Calculated properties

The reaction [C6H6N]* + ZrCl4 → Cl* + [C6H6N]ZrCl3 at a full inhibitor layer of aniline (bound by aniline + OH* → C6H6N* + H2O; 4.2 per nm²) on amorphous HfO₂ with 6.7 OH per 100 Å² of surface (A = 1.19 nm², P = 10 Pa) was studied in transition-state theory on rev-vdW-DF2//r2SCAN+rVV10 (remark: not checked against measurements; one patch of a glass that a learned potential made; with estimated vibrations), where its base-10 logarithm of the unimolecular rate constant from the adsorbed state in s⁻¹ at 250 °C equals 0.5.